r2SCAN+rVV10 run on Cs₂NaInBi₂ (space group Ibam) finished: mass density = 5.61 g cm⁻³, formation energy with respect to competing phases = -44 meV/atom, cohesive energy = 2.31 eV atom⁻¹
r²SCAN run on Pr2IrZn (space group P21/m) finished: mass density = 9.02 g cm⁻³, formation energy with respect to competing phases = -8 meV/atom, total DOS at the Fermi energy = 0.83 per eV per atom
r²SCAN run on Tl₂Pd₃Se₄ (space group Fmmm) finished: mass density = 7.80 g cm⁻³, formation energy with respect to competing phases = 6 meV/atom, cohesive energy = 3.39 eV atom⁻¹
r2SCAN+U run on Ni₂(TeO₃)Cl₂ (space group P2₁/m) finished: mass density = 4.58 g cm⁻³, formation energy with respect to competing phases = 15 meV/atom
r2SCAN+rVV10 run on o-SiP finished: mass density = 2.36 g cm⁻³, formation energy with respect to competing phases = -43 meV/atom, cohesive energy = 4.35 eV atom⁻¹ [experiment: density = 2.4 g/cm³ (powder)]
r2SCAN+rVV10 run on Hf2InP (space group P63/mmc) finished: mass density = 10.26 g cm⁻³, formation energy with respect to competing phases = 26 meV/atom, cohesive energy = 5.77 eV atom⁻¹, total DOS at the Fermi energy = 0.29 per eV per atom
r²SCAN run on Dy₅Co₂Au (space group I4/mcm) finished: mass density = 10.16 g cm⁻³, formation energy with respect to competing phases = 24 meV/atom, total DOS at the Fermi energy = 0.74 per eV per atom
r²SCAN run on Sr₃Sn₅ (space group Cmcm) finished: mass density = 5.60 g cm⁻³, formation energy with respect to competing phases = 22 meV/atom, cohesive energy = 3.34 eV atom⁻¹, total DOS at the Fermi energy = 0.40 per eV per atom